Simulation summary

According to v2-sregTM, the neutral O interstitial (O(i)) in Pb3CdSn2Te6 (Pm) (periodic cell with 24 atoms) has a density of states within about 0.4 eV of the Fermi level of 0.341 states/eV per atom. At the r2SCAN+D3(BJ) level, a neutral Au vacancy in Pd2AuSn (P4/mmm) (32-atom cell) shows a density of states within about 0.4 eV of the Fermi level of 0.455 states/eV per atom. At the PET-OMat-S (machine-learned potential) level, Cu substituting for Pd in Ti6PdAu (Pm-3) (1 in 4) shows a substitution energy of 1.23 eV. According to r2SCAN, the (100) surface of Rb2MgCl2Br2 (I4/mmm) (5.0 Å film) has an electron affinity of 1.37 eV. According to PBEsol, the PdCuAsO (100) surface (P4/nmm) (t_film = 5.8 Å) has a surface energy of 0.80 J/m². At the r2SCAN+rVV10 level, a neutral O vacancy (site 6 of 6) in CdSnO2 (Pm) (24-atom cell) shows a mean outward shift of the defect site's first shell of neighbours of -0.261 Å and a largest shift of a host atom of 0.283 Å. According to r2SCAN, the CaAgBi (10-10) surface (P63mc) (t_film = 12.5 Å) has a mean distance to the nearest neighbour of 2.943 Å, a distance between the film's outermost nuclei of 11.36 Å and a shortest distance between two atoms of 2.808 Å. According to r2SCAN, the Nb5Mo4 (110) surface (I4/mmm) (t_film = 20.4 Å) has a surface energy of 2.59 J/m².